Simulation summary

CsHgGaSe3 (C2/c) by r2SCAN -> formation energy from the elements -0.9 eV atom⁻¹
TaO(PO4) (Cc) by TASK -> excess of the minimum direct energy gap over Eg (DFT, TASK functional) 0.00 eV
GeV2O6 (P-1) by Boltzmann equation in the hybrid HSE06 (remark: without scattering by spins) -> max/min LTC anisotropy at room temperature (DFT-HSE06 + BTE) 2.43, lattice thermal conductivity along the least conductive direction at room temperature (BTE, HSE06) 7.90 W/(m K), average lattice thermal conductivity at room temperature (HSE06) 12.8 W/(m K)
Ti4NbN5 (C2/m) by r2SCAN -> formation energy from the elements -1.8 eV atom⁻¹
Zr3Se2S (P-62m) by r2SCAN+rVV10 -> cell volume per atom 19 Å³/atom
MgHfTaN3 (P-6m2) by r2SCAN -> volumetric mass density 10.85 g/cc, formation energy ΔEcp relative to the most competing phases 95 meV/atom, cohesive energy per atom 6.56 eV atom⁻¹, DOS(EF) 0.17 per eV per atom
TiPdAu3 (Cm), start: r²SCAN by G0W0 from r2SCAN -> τe at 2 eV (G₀W₀) 3.7 fs, hot-electron inelastic mean free path at 2 eV calculated with G0W0 1.8 nm, inelastic lifetime τ of 2 eV holes in the G0W0 approximation 10.8 fs, hot-hole inelastic mean free path λh at 2 eV from one-shot GW 2.0 nm, hot-electron inelastic mean free path at 5 eV calculated with G0W0 1.0 nm
LaNdRhIrO6(11-1) surface (P21) by r2SCAN (remark: may be polar) -> surface energy σ 1.7 J m-2
Mg2CdB2 (R-3m) by r2SCAN+rVV10 -> calculated energy gap 0.0 eV
ZnGaSbTe (R3m), wavelength: 248 by HSE06 -> n(248 nm, HSE06) 2.87, double refraction at 248 nm calculated from HSE06 hybrid-functional bands 0.260
Ti4Ag9C3 (R-3m) by phonons alone in r2SCAN, at 300 K -> electronic mean free path ℓ at room temperature calculated with r²SCAN 19.3 nm
WBO4 (I41/a) by r2SCAN+U -> maximum local magnetic moment 0.53 μB, Js 0.00 T, FM stabilisation energy against the most favourable competing order -7 meV per magnetic atom
Li3NiIr5Zn (Cm) by PBEsol -> cell volume per atom 13 Å³/atom
ZnIn2SnN4 (Pmn21), temperature: 300, grain: 20, mass of: Zn, mass: 115.0 by Boltzmann equation in r2SCAN+rVV10, with Zn's mass set to 115 -> wave-like tunneling fraction of the lattice thermal conductivity at room temperature from the Boltzmann transport equation in r2SCAN with the mass of one element altered 0.40 %, four-phonon contribution to the total scattering rate of heat-carrying phonons at room temperature with one element's mass modified (BTE, r2SCAN) 5.4 %, κ-weighted median phonon MFP at room temperature with mass substitution on one element (Boltzmann transport, r2SCAN meta-GGA) 231.6 nm, r2SCAN phonon thermal conductivity in the a direction at room temperature from Boltzmann transport theory with one element's mass artificially altered 39.78 W/(m K), b-axis lattice thermal conductivity at room temperature (BTE, r2SCAN) with the atomic mass of one element changed 42.80 W/(m K), c-axis lattice thermal conductivity at room temperature from the Boltzmann transport equation in r2SCAN with the atomic mass of one element altered 45.35 W/(m K)
HfSeS2 (P21/m) by r2SCAN+rVV10 -> formation energy from the elements -1.3 eV atom⁻¹
Nb6InSb(211) surface (Pm-3) by r2SCAN -> vacuum work function 3.9 eV
Cs3AlBi2(100) surface (P21/c) by r2SCAN+rVV10 -> surface energy σ 0.2 J m-2
Y5N3F4 (C2/m) by r2SCAN+D4 -> elastic shear modulus 70 GPa, elastic modulus (E) 177 GPa
LiAg2SbSeS3 (Pc) by HSE06 -> calculated minimum direct band gap 1.75 eV
Ba3Zn2Ge4 (P-62m) by r2SCAN -> cell volume per atom 27 Å³/atom
CuPd3O6 (Cmmm) by r2SCAN+U -> volumetric mass density 7.27 g/cc, formation energy ΔEcp relative to the most competing phases -23 meV/atom, DOS(EF) 0.03 per eV per atom
CuInSe2 (P-4m2) by HSE06 -> calculated energy gap 0.7 eV [measured: CuInSe2 (I-42d): band gap = 1.0 eV]
indium(II) oxide (InO) (R-3m) by PBEsol -> formation energy from the elements -1.3 eV atom⁻¹
LuCu6Ta7O22(111) surface (C2) by r2SCAN+U -> surface energy σ 1.2 J m-2
TiWRe2(221) surface (Fm-3m) by r2SCAN -> vacuum work function 4.3 eV
MoRuGe (F-43m) by r2SCAN+rVV10 -> formation energy from the elements -0.1 eV atom⁻¹
HfIr3B (Pm-3m) by r2SCAN -> incompressibility 281 GPa
TiP-type HfAs, spin-orbit: if heavy by the Boltzmann equation for a metal (on r2SCAN's electron-phonon coupling, with PBEsol's spin-orbit correction) -> phonon-limited electrical resistivity at room temperature (r2SCAN, including any spin-orbit correction) 46.92 μΩ cm, minimum over directions of the phonon-limited resistivity ρ at room temperature (r2SCAN, with SOC correction if any) 39.80 μΩ cm, ratio of worst-direction to best-direction resistivity in r2SCAN, after any SOC correction 1.84, electron MFP at room temperature (r²SCAN, incl. SOC correction if any) 7.6 nm, Drude relaxation time at room temperature 14.9 fs, r2SCAN resistivity of a square wire of width 8 nm at room temperature, including any spin-orbit correction 64.9 μΩ cm
cubic Mn3Ga (Fm-3m) by OFR2 -> net spin moment 0.0 μB/atom [measured: Mn3Ga (cubic D0_3, Fm-3m): saturation moment per atom = 0.133 μB (film, 300 K, on V-buffered MgO, possible atomic disorder)]
Hg2In4Pb3(01-12) surface (P-3m1) by r2SCAN -> surface energy σ 0.3 J m-2
K3Y2ScS6 (C2/m) by HSE06 -> calculated energy gap 3.1 eV
Sc3B4S (R-3m), spin-orbit: if heavy by phonons alone in r2SCAN, at 300 K -> phonon-limited electrical resistivity at room temperature 19.79 μΩ cm, electron MFP at room temperature (r²SCAN, incl. SOC correction if any) 8.4 nm